Calculated properties

When Zr3PS4 (C2/m, no. 12) is calculated with r2SCAN meta-GGA, the mass per unit volume is 3.97 g/cm³, the E_hull (compound itself excluded from the hull) is 54 meV/atom, the cohesion energy is 5.71 eV/atom and the density of states at the Fermi level is 0.24 per eV per atom.
When Cd3Te2Br2 (P-4m2, no. 115) is calculated with r2SCAN+rVV10, the mass per unit volume is 5.36 g/cm³, the E_hull (compound itself excluded from the hull) is 54 meV/atom and the cohesion energy is 2.40 eV/atom.
When La2Ni2Ir (C2/m, no. 12) is calculated with r2SCAN meta-GGA, the mass per unit volume is 9.41 g/cm³, the cohesion energy is 5.13 eV/atom and the density of states at the Fermi level is 0.533 per eV per atom.
Experimentally, Co2ZrSn (Fm-3m) has a density of 8.99 g/cm³ (AlCu2Mn type, X-ray density). When Heusler Co2ZrSn is calculated with r2SCAN meta-GGA, the mass per unit volume is 8.87 g/cm³, the E_hull (compound itself excluded from the hull) is -39 meV/atom, the cohesion energy is 4.97 eV/atom and the density of states at the Fermi level is 0.19 per eV per atom.
We ran r2SCAN meta-GGA on ZrMnFe (Imma, no. 74) and found that its mass per unit volume is 7.29 g/cm³, its E_hull (compound itself excluded from the hull) is 53 meV/atom, its cohesion energy is 4.66 eV/atom and its density of states at the Fermi level is 0.76 per eV per atom.
We ran r2SCAN meta-GGA on ZnBe2O3 (Cmc21) and found that its mass per unit volume is 4.42 g/cm³, its E_hull (compound itself excluded from the hull) is 20 meV/atom and its cohesion energy is 5.42 eV/atom.
Measurements on NbCl3 (phase not stated) find a density of 3.61 g/cm³ (293 K). We ran r2SCAN+rVV10 on NbCl3 (Amm2, no. 38) and found that its mass per unit volume is 3.31 g/cm³, its E_hull (compound itself excluded from the hull) is 109 meV/atom and its cohesion energy is 4.21 eV/atom.
We ran r2SCAN meta-GGA on SmCuO2 (R-3m) and found that its mass per unit volume is 6.20 g/cm³ and its E_hull (compound itself excluded from the hull) is 34 meV/atom.
When BiTeI (P3m1) is measured, the density is 6.91 g/cm³. We ran r2SCAN+D4 on BiTeI (P3m1, no. 156) and found that its mass per unit volume is 6.57 g/cm³ and its E_hull (compound itself excluded from the hull) is -31 meV/atom.
When Sc5Os4Ga (Cmmm, no. 65) is calculated with r2SCAN meta-GGA, the mass per unit volume is 10.43 g/cm³, the E_hull (compound itself excluded from the hull) is 34 meV/atom, the cohesion energy is 6.03 eV/atom and the density of states at the Fermi level is 0.46 per eV per atom.
We ran r2SCANh on TlAg47S24 (Pm, no. 6) and found that its mass per unit volume is 6.75 g/cm³ and its E_hull (compound itself excluded from the hull) is 12 meV/atom.
When HfPd6SnH (P4mm, no. 99) (spin-unpolarized) is calculated with r2SCAN meta-GGA, the mass per unit volume is 11.96 g/cm³, the cohesion energy is 4.65 eV/atom and the density of states at the Fermi level is 0.321 per eV per atom.
As measured, NaBiO3 (R-3) has a density of 6.5 g/cm³ (given as relative density). When NaBiO3 (Fddd, no. 70) (spin-unpolarized) is calculated with r2SCAN+rVV10, the mass per unit volume is 6.37 g/cm³ and the cohesion energy is 3.70 eV/atom.
When Cu2CdO4 (Fddd, no. 70) is calculated with r2SCAN meta-GGA, the mass per unit volume is 6.06 g/cm³, the E_hull (compound itself excluded from the hull) is 69 meV/atom and the cohesion energy is 3.69 eV/atom.
We ran r2SCAN meta-GGA on W2CoB2 (Immm, no. 71) and found that its mass per unit volume is 14.65 g/cm³, its E_hull (compound itself excluded from the hull) is -17 meV/atom, its cohesion energy is 7.03 eV/atom and its density of states at the Fermi level is 0.47 per eV per atom.
When ThCo3 (Cmcm, no. 63) is calculated with r2SCAN meta-GGA, the mass per unit volume is 10.52 g/cm³, the E_hull (compound itself excluded from the hull) is 161 meV/atom, the cohesion energy is 4.97 eV/atom and the density of states at the Fermi level is 0.73 per eV per atom.
When W2O3 (R-3c, no. 167) is calculated with r2SCAN+U, the mass per unit volume is 11.84 g/cm³.
When NaBa2Sc2Os6Si6 (I4/mmm) is calculated with r2SCAN meta-GGA, the mass per unit volume is 7.78 g/cm³, the cohesion energy is 5.85 eV/atom and the density of states at the Fermi level is 0.431 per eV per atom.
When Ta4SiS8 (P63/mmc, no. 194) is calculated with r2SCAN meta-GGA, the mass per unit volume is 7.11 g/cm³, the E_hull (compound itself excluded from the hull) is 64 meV/atom, the cohesion energy is 5.70 eV/atom and the density of states at the Fermi level is 0.32 per eV per atom.
Experiment gives Lu5Si4 (phase not stated) a density of 8.658 g/cm³ (X-ray). We ran r2SCAN meta-GGA on Lu5Si4 (Pnma, no. 62) and found that its mass per unit volume is 8.63 g/cm³, its E_hull (compound itself excluded from the hull) is 27 meV/atom, its cohesion energy is 5.26 eV/atom and its density of states at the Fermi level is 0.76 per eV per atom.
As measured, ScVO4 (I41/amd) has a density of 3600 kg/m³, or 3.6 g/cm³. We ran r2SCAN meta-GGA on zircon-type ScVO4 and found that its mass per unit volume is 3.78 g/cm³, its E_hull (compound itself excluded from the hull) is -55 meV/atom and its cohesion energy is 6.48 eV/atom.
When HfIrCuSn (F-43m) is calculated with r2SCAN meta-GGA, the mass per unit volume is 13.78 g/cm³ and the cohesion energy is 5.65 eV/atom.
We ran r2SCAN meta-GGA on Ca2TaSbO7 (P-4m2, no. 115) and found that its mass per unit volume is 5.86 g/cm³, its E_hull (compound itself excluded from the hull) is 19 meV/atom and its cohesion energy is 5.97 eV/atom.
We ran r2SCAN meta-GGA on Ti6TaZn3Ga18 (P4mm, no. 99) and found that its mass per unit volume is 7.47 g/cm³, its cohesion energy is 3.63 eV/atom and its density of states at the Fermi level is 0.256 per eV per atom.